DFT results

Si₂N₂O (Cmc2₁, no. 36), Ti_Si, charge 0, atom: N with 2 Si at 1.71 Å and 1 Ti at 1.87 Å, 1.9 Å from the defect
functional: r2SCAN
net Bader charge on N in the ground state: -2.04 e
Δq_Bader(N) relative to the pristine bulk: 0.27 e

AlN, Os_Al, charge +1, atom: N with 3 Al at 1.91 Å and 1 Os at 1.96 Å, 2.0 Å from the defect
functional: r2SCAN
net Bader charge on N in the ground state: -1.94 e
Δq_Bader(N) relative to the pristine bulk: 0.46 e

(-111)-oriented monoclinic ZrO₂ after surface hydroxylation (4.5 × 10¹⁴ OH/cm² in bridging sites), N atom (in C6H18N3Zr; bonded to 2 C and Zr) of the adsorbed product of the step O-H* + Zr(NMe2)4 → O-Zr(NMe2)3* + HNMe2, θ = 0.75 nm⁻²
functional: r²SCAN on r²SCAN+rVV10 geometries
remark: the product may have lower forms
net Bader charge of the nitrogen atom in the ground state: -1.31 e
atoms-in-molecules (AIM) charge on N with the core vacancy present and its charge counted: -1.21 e
Bader electrons gained by the adsorbate upon core-hole creation (overestimates the charge transfer): 0.22

amorphous Al2O3 with 7.2 OH per nm², N atom (bonded to 2 H and C, and to Al of the surface) of intact adsorbed MeNH2, coverage 0.90 per nm²
functional: r²SCAN on r²SCAN+rVV10 geometries
remark: one small patch, and a learned potential made the glass; the surface is metastable, as it has a lower form
net Bader charge of the nitrogen atom in the ground state: -1.29 e
atoms-in-molecules (AIM) charge on N with the core vacancy present and its charge counted: -1.25 e
Bader electrons gained by the adsorbate upon core-hole creation (overestimates the charge transfer): 0.12

amorphous Si₃N₄ with areal densities of 4.3 × 10¹⁴ NH₂/cm² and 4.3 × 10¹⁴ NH/cm², surface N atom (bonded to Si, and to Mo of the adsorbate; 0.6 Å below the adsorbate-free surface's top heavy atom) beside reacted MoF6 (split into F5Mo (on N) and F (on Si)), θ = 0.86 nm⁻²
functional: r²SCAN on r²SCAN+rVV10 geometries
remark: one small patch, and a learned potential made the glass; the surface is metastable, as it has a lower form; other products may be lower; less sure, as electrons probably drifted into a level that the hole pulls down
atoms-in-molecules (AIM) charge on N with the core vacancy present and its charge counted: -1.23 e

bare (111)-oriented copper surface, N atom (bonded to 2 H and C, and to Cu of the surface) of intact adsorbed aniline, θ = 1.14 nm⁻²
functional: r²SCAN on r²SCAN+rVV10 geometries
net Bader charge of the nitrogen atom in the ground state: -1.27 e
atoms-in-molecules (AIM) charge on N with the core vacancy present and its charge counted: -1.32 e
Bader electrons gained by the adsorbate upon core-hole creation (overestimates the charge transfer): 0.49

amorphous SiO₂ surface at a coverage of 4.1 OH per nm², N atom (in a molecule with no bond to the surface; bonded to 2 H and C; accepting an H bond from O, donating an H bond to O) of intact adsorbed BuNH2, θ = 0.69 nm⁻²
functional: r²SCAN on r²SCAN+rVV10 geometries
remark: one small patch, and a learned potential made the glass; the surface is metastable, as it has a lower form
net Bader charge of the nitrogen atom in the ground state: -1.22 e
atoms-in-molecules (AIM) charge on N with the core vacancy present and its charge counted: -1.25 e
Bader electrons gained by the adsorbate upon core-hole creation (overestimates the charge transfer): 0.17

hydroxylated m-HfO₂(-111) slab with 2.3 singly coordinated and 2.3 bridge-bonded OH groups per nm² of surface, N atom (in C9H24HfN3O3; bonded to 2 C and Hf, and to Hf of the surface; one of 2 alike) of the adsorbed product of the step O-Hf(NEtMe)3* + O3 → O-Hf(NEtMe)2(NMeCHMe-OOOH)* (earlier: Hf(NEtMe)4 binds at O-H and loses NEtMe as HNEtMe), θ = 0.76 nm⁻²
functional: r²SCAN on r²SCAN+rVV10 geometries
remark: the product may have lower forms
net Bader charge of the nitrogen atom in the ground state: -1.30 e
atoms-in-molecules (AIM) charge on N with the core vacancy present and its charge counted: -1.21 e
Bader electrons gained by the adsorbate upon core-hole creation (overestimates the charge transfer): 0.22
range of initial-state N 1s core-level shifts among like atoms (max − min): 0.19 eV

clean (001)-oriented C54 TiSi₂ surface, N atom (in H7NSi3; bonded to 3 Si, and to Ti of the surface) of reacted trisilylamine (split into H8NSi3 (on Si and Ti) and H (on Si and Ti)), θ = 0.64 nm⁻²
functional: r²SCAN on r²SCAN+rVV10 geometries
remark: the thin slab distorts; the surface is metastable, as it has a lower form; other products may be lower
net Bader charge of the nitrogen atom in the ground state: -2.26 e
atoms-in-molecules (AIM) charge on N with the core vacancy present and its charge counted: -1.76 e
Bader electrons gained by the adsorbate upon core-hole creation (overestimates the charge transfer): 0.87

pristine NiAl(110), N atom (bonded to 2 C and Sn, and to Al of the surface; N-C 1.47 Å, N-Sn 2.24 Å, N-surface Al 2.08 Å) of intact adsorbed Sn(NMe2)4, θ = 1.08 nm⁻²
functional: r²SCAN on r²SCAN+rVV10 geometries
remark: partly dissociated, with a bond stretched by over 18%
net Bader charge of the nitrogen atom in the ground state: -1.38 e
atoms-in-molecules (AIM) charge on N with the core vacancy present and its charge counted: -1.27 e
Bader electrons gained by the adsorbate upon core-hole creation (overestimates the charge transfer): 0.58

gaseous pentakis(dimethylamido)niobium (Nb(NMe2)5), N atom (bonded to 2 C and Nb; N-C 1.44 to 1.45 Å, N-Nb 2.03 Å; one of 4 alike), isolated molecular species
functional: r²SCAN on r²SCAN+rVV10 geometries
net Bader charge of the nitrogen atom in the ground state: -1.24 e
atoms-in-molecules (AIM) charge on N with the core vacancy present and its charge counted: -1.19 e
range of initial-state N 1s core-level shifts among like atoms (max − min): 0.07 eV

β-Ga2O3 (C2/m), F on O's site next to N on O's site, charge 0, on the O site with 3 Ga at 1.84 to 1.94 Å and the O site with 4 Ga at 1.87 to 2.07 Å, atom: N with 4 Ga at 1.88 to 1.97 Å, part of the defect
functional: r2SCAN
net Bader charge on N in the ground state: -1.57 e

Mo (Im-3m, no. 229), N hopping between interstitial positions, N in 4-fold Mo coordination at the rate-determining saddle point for three-dimensional diffusion
functional: r2SCAN
partial charge on nitrogen from Bader analysis: -1.41 e
V_Bader(N): 8.5 Å3

clean Si-Co-Si trilayer-terminated CoSi₂(111), N atom (bonded to 2 C and Hf, and to Si of the surface; one of 3 alike) of intact adsorbed Hf(NMe2)4, θ = 0.91 nm⁻²
functional: r²SCAN on r²SCAN+rVV10 geometries
net Bader charge of the nitrogen atom in the ground state: -1.51 e
atoms-in-molecules (AIM) charge on N with the core vacancy present and its charge counted: -1.33 e
Bader electrons gained by the adsorbate upon core-hole creation (overestimates the charge transfer): 0.53

gaseous N,N'-dimethylacetamidine (HMe-amd), N atom (bonded to H and 2 C), isolated molecular species
functional: r²SCAN on r²SCAN+rVV10 geometries
net Bader charge of the nitrogen atom in the ground state: -1.28 e
atoms-in-molecules (AIM) charge on N with the core vacancy present and its charge counted: -1.28 e

wurtzite GaN (P63mc), F on N's site next to Ge on Ga's site, charge +1, atom: N with 3 Ga at 1.94 to 1.97 Å and 1 Ge at 1.98 Å, 2.0 Å from the defect
functional: r2SCAN
net Bader charge on N in the ground state: -1.60 e
Δq_Bader(N) relative to the pristine bulk: 0.01 e